Simulation summary

the first transition state for H₂O₂ with an intact O-O bond cleaving the Y-O linkage of Y(OH)F(H₂O)-OY(OH)₂(H₂O), an Y₂O₃ cluster model, in aqueous solution (3 further explicit waters, etchant at 1 mol/L, a path on which the metal first binds the new group; at this point: Y-O forms and H transfer) was studied in B3LYP-D4/C-PCM, where its entering group–reaction centre–leaving group angle equals 72 degrees.